We ran LDA on LiMgGa₂ (space group P4/mmm, no. 123) and found that its volume is 16.0 Å³/atom.

When Sr₅Al₅Si₃H₂ (space group R3m, no. 160) is calculated with PBEsol, the formation energy is -0.37 eV/atom.

We ran r2SCAN on LaZnSb2 (space group P4/nmm) and found that its density is 6.98 g/cm³, its energy above competing phases is 65 meV/atom and its states at Fermi level is 0.35 per eV per atom.

We ran r2SCAN+rVV10 on Ba₂SnTeO₆ (space group Fm-3m, no. 225) and found that its formation energy is -2.23 eV/atom.

We ran HSE06 on Ba₂Mg₃MnSb₄ (space group P3m1, no. 156) and found that its calculated band gap is 1.23 eV.

We ran r2SCAN on Na₃TeF (space group Pm-3m, no. 221) and found that its net magnetic moment is 0.00 μB/atom.

We ran r2SCAN+rVV10 on RbAgHfTe₃ (space group P2₁/m, no. 11) and found that its hole mass in the heaviest direction is 5.09 mₑ, its holes' distance to the next band at their edge is 0.38 eV, its electrons' least distance to the next band, among the states near their edge is 0.20 eV, its holes' least distance to the next band, among the states near their edge is 0.27 eV, its mean mass of the heavier carrier is 0.61 mₑ and its contrast between the electrons' and the holes' directions is 5.4.

We ran HSE06 on BaPbZr₂O₆ (space group R3, no. 146) and found that its calculated band gap is 4.86 eV.

When ScGa₂Al₃ (space group P4/mmm, no. 123) is calculated with r2SCAN, the mean ε2 of the transitions between bands from 800 to 2500 nm is 68.0, the mean absorption of a small sphere in water from 700 to 1350 nm is 2.7 μm² per μm³ and the mean absorption of a small sphere in water from 400 to 700 nm is 7.6 μm² per μm³.

We ran strained cells' stresses (r2SCAN) on KNbN2 (space group I-42d) (temperature: 300, bands: hse06, carriers: holes, doping: 19) and found that its longitudinal modulus, as AMSET was given it is 96 GPa.

When RbIrAs (space group P4/nmm, no. 129) is calculated with r2SCAN, the formation energy is -0.46 eV/atom.

We ran r2SCAN on CsIrS2 (space group P63/mmc) and found that its density is 7.23 g/cm³ and its cohesive energy is 4.24 eV/atom.

We ran r2SCAN on K₂Ba₂Pt (space group P-3m1, no. 164) and found that its density is 3.18 g/cm³, its energy above competing phases is 8 meV/atom, its cohesive energy is 2.72 eV/atom and its states at Fermi level is 0.63 per eV per atom.

We ran r2SCAN on CaCd₃ (space group Pm-3m, no. 221) and found that its volume is 24.6 Å³/atom.

We ran r2SCAN+rVV10 on chalcopyrite ZnGeAs₂ and found that its mean electron effective mass is 0.05 m_e.

When LiAgI2 (space group P-4m2) is calculated with r2SCAN+rVV10, the density is 4.61 g/cm³ and the cohesive energy is 2.73 eV/atom.